Computed values

The (110) surface of rock-salt LiCl (Fm-3m, no. 225) (7.2 Å thick film) was studied in DFT (PBE), where its CBM depth below vacuum equals 1.71 eV. Within r2SCAN meta-GGA, the (11-20) surface of B2NP (R3m) (8.7 Å film) is found to have a CBM depth below vacuum of 4.45 eV. Within DFT (PBEsol), a film, in (11-20) orientation, of InN (thickness ≈ 7 Å, Sc substituted for the outermost In) is found to have a CBM depth below vacuum of 2.41 eV. Within revPBE, the (110) surface of anatase-type ZrO2 (4.2 Å thick film) is found to have a CBM depth below vacuum of 2.58 eV. As measured, ZrO2 (phase not stated) has an electron affinity of 2.5 eV. The (110) surface of zinc-blende TiC (F-43m) (11.7 Å film) was studied in r2SCAN+rVV10, where its CBM depth below vacuum equals 3.38 eV. Within DFT-LDA, the (11-20) surface of PbSi5 (P3m1, no. 156) (8.0 Å thick film) is found to have a CBM depth below vacuum of 4.83 eV. Within DFT-LDA, the (11-20) surface of ordered Ga0.5Al0.5N (P3m1, no. 156) (9.4 Å thick film) is found to have a CBM depth below vacuum of 3.66 eV. The (010) surface of Ta2O5 (Cmmm) (13.1 Å film) was studied in PBE0@PBE, where its CBM depth below vacuum equals 3.80 eV. As measured, Ta2O5 (phase not stated) has an electron affinity of 3.3 eV. Within rev-vdW-DF2, an isolated sheet of MoSSe (Cm, no. 8) (3-layer-thick film) (remark: doubtful) is found to have a CBM depth below vacuum of 4.46 eV. Within PBE+D3(BJ), a sheet of BiSbSeTe2 (R3m) (2 layers) (remark: doubtful) is found to have a CBM depth below vacuum of 4.19 eV. Within r2SCAN meta-GGA, the (010) surface of Au2O3 (Fdd2, no. 43) (6.4 Å thick film) is found to have a CBM depth below vacuum of 6.36 eV. An isolated sheet of Hf2ZrTiS8 (P2/m, no. 10) (3-layer-thick film) was studied in HSE06 hybrid DFT, where its CBM depth below vacuum equals 5.26 eV. An isolated sheet of ordered Hf0.5Ti0.5Se2 (C2/m, no. 12) (1-layer) was studied in r2SCAN meta-GGA, where its CBM depth below vacuum equals 5.39 eV. Within vdW-DF2, the (001) surface of In2O3 (C2/m, no. 12) (13.2 Å thick film) is found to have a CBM depth below vacuum of 6.08 eV. Experiment gives In2O3 (Ia-3) an electron affinity of 4.5 eV. The (11-20) surface of In2AlAs2Sb (P3m1) (4.3 Å film) was studied in HSE06 hybrid DFT, where its CBM depth below vacuum equals 3.39 eV. The (100) surface of TiSiO4 (Cmmm) (12.6 Å film) was studied in WC, where its CBM depth below vacuum equals 6.27 eV. Within DFT (PBE), the (001) surface of Si (H-passivated thin film, t = 5.4 Å) is found to have a CBM depth below vacuum of 3.39 eV. Within RPBE, the (110) surface of ordered CdS0.5Se0.5 (P4/mmm, no. 123) (10.9 Å thick film) is found to have a CBM depth below vacuum of 4.72 eV. Within HSE06@PBE, the (11-20) surface of MgCdSSe (P3m1, no. 156) (4.2 Å thick film) is found to have a CBM depth below vacuum of 3.29 eV. The (100) surface of HfTiO4 (C2) (7.3 Å film) was studied in HSEsol, where its CBM depth below vacuum equals 4.15 eV. Within HSEsol, the (11-20) surface of ordered Mg0.25Zn0.75O (R3m, no. 160) (6.4 Å thick film) is found to have a CBM depth below vacuum of 3.55 eV. Within DFT-LDA, the (010) surface of In2AlP3 (Cc, no. 9) (18.2 Å thick film) is found to have a CBM depth below vacuum of 4.36 eV. The (100) surface of Ga2AlSbAs2 (Imm2, no. 44) (8.3 Å thick film) was studied in RPBE, where its CBM depth below vacuum equals 3.74 eV. An isolated sheet of BP was studied in r2SCAN meta-GGA, where its CBM depth below vacuum equals 4.19 eV. Within WC, the (100) surface of In4GaBi5 (I-4m2) (9.6 Å film) is found to have a CBM depth below vacuum of 3.89 eV. Within optB88-vdW, a sheet of Ga2SeS (R3m) (1 layer) (remark: doubtful) is found to have a CBM depth below vacuum of 4.29 eV. Within HSE06@PBE, an isolated sheet of 4H-GaSe (1-layer) is found to have a CBM depth below vacuum of 3.34 eV. In experiments on GaSe (phase not stated), the electron affinity is 3.35 eV. The (0001) surface of SnO2 (P3221) (10.6 Å film) was studied in DFT (PBE), where its CBM depth below vacuum equals 5.72 eV. As measured, SnO2 (P42/mnm) has an electron affinity of 4.8 eV. An isolated sheet of BN (Fmm2, no. 42) (2-layer-thick film) was studied in WC, where its CBM depth below vacuum equals 1.85 eV. Experimentally, BN (cubic, F-43m) has an electron affinity of -0.3 eV. The (11-20) surface of ferroelectric LiNbO3 (7.7 Å thick film) was studied in DFT (PBEsol), where its CBM depth below vacuum equals 4.32 eV. When LiNbO3 (R3c) is measured, the electron affinity is 1.5 eV. The (11-20) surface of CuPt-ordered GaAs0.5Sb0.5 (4.2 Å thick film) was studied in DFT (PBE), where its CBM depth below vacuum equals 3.66 eV. Within TPSS, the (11-20) surface of BiSb (R3m, no. 160) (6.6 Å thick film) is found to have a CBM depth below vacuum of 4.27 eV.